Calculated properties

According to HSE06, Li2Al2SiS6 (Cc, No. 9) has an energy of formation of -1.2 eV per atom.

According to r2SCAN, the hafnium niobium tungsten carbide Hf2NbWC4 (C2/m, No. 12) has an energy of formation of -0.8 eV per atom.

At the r2SCAN level, the hafnium zirconium oxide HfZrO4 (Cmmm, No. 65) shows an energy of formation of -3.8 eV per atom.

At the MS-B86bl level, the scandium indium oxide Sc3InO6 (R3, No. 146) (remark: doubtful: it includes the strain energy of another functional's geometry) shows an energy of formation of -2.9 eV per atom.

At the HSE06 level, Pb2SrCaS4 (P2/m) shows an energy of formation of -1.4 eV per atom.

At the MS0 level, Y2GeBr2 (P-3m1, No. 164) (remark: doubtful: it includes the strain energy of another functional's geometry) shows an energy of formation of -1.6 eV per atom.

At the HSE06 level, Ga2B2N3As (P3m1, No. 156) (remark: doubtful: it includes the strain energy of another functional's geometry) shows an energy of formation of -0.2 eV per atom.

At the r2SCAN level, the strontium scandium niobium oxide Sr2ScNbO6 (I4/m, No. 87) shows an energy of formation of -3.5 eV per atom.